Simulation summary

a freestanding 6-cation-layer (100) slab cleaved from bulk C2/m β-Ga2O3 (indexed on a 12.2 × 3.0 × 5.8 Å cell, 2×1 cell, bare, doped with 2 N for O and 1 O vacancy per 35 Å² cell, dopants in the outermost cation layer) was studied in LDA on r²SCAN+rVV10 geometries (remark: the same calculation in r2SCAN+rVV10 missed its lab check), where its ΔE_seg referenced to the centre of the slab (negative favours segregation) equals -0.055 eV per N.
Within PBEsol on r²SCAN+rVV10 geometries, a substrate-free Hf0.5Zr0.5O2 film 6 cation layers thick, cut parallel to the (001) plane of the antipolar Pbca crystal (indexed on a 10.0 × 5.2 × 5.1 Å cell, Hf and Zr in alternate planes, bare, doped with 2 N for O and 1 O vacancy per 53 Å² cell, dopants in the second cation layer) (remark: the same calculation in r2SCAN+rVV10 missed its lab check; includes a lasting rearrangement of the host; includes a move of the O vacancy to the surface; the doped film is only metastable with the dopants in the middle; includes a lasting rearrangement of the host with the dopants in the middle; includes a rearrangement of a face with the dopants in the middle) is found to have a ΔE_seg referenced to the centre of the slab (negative favours segregation) of -0.331 eV per N.
Within r²SCAN on r²SCAN+rVV10 geometries, a free-standing (111) slab of monoclinic (P21/c) ZrO2 with 6 cation layers (bare, doped with 2 N for O and 1 O vacancy per 49 Å² cell, dopants in the second cation layer) (remark: the same calculation in r2SCAN+rVV10 missed its lab check; includes a lasting rearrangement of the host; includes a move of the O vacancy to the surface) is found to have a ΔE_seg referenced to the centre of the slab (negative favours segregation) of -0.381 eV per N.